{"compound": "bare Rh(111) slab", "system": "recoil ejection of Rh from the surface, outermost Rh atom (9 Rh–Rh bonds to the surface) given a recoil energy of 7.48 eV along the outward normal, 0.75 nm² cell, 0 K, single trajectory", "method": "r2SCAN molecular dynamics", "peak restoring force on Rh [eV/Å]": 2.52, "outward normal displacement of Rh at peak force [Å]": 1.62, "emission angle with respect to the normal at the moment the rhodium escapes the surface [deg]": 0, "E_kin,∥(Rh) on clearing the surface [eV]": 0.00, "total kinetic energy of the slab atoms at the moment the Rh comes clear [eV]": 0.12, "greatest atomic displacement in the substrate at the instant the recoiling Rh escapes [Å]": 0.13}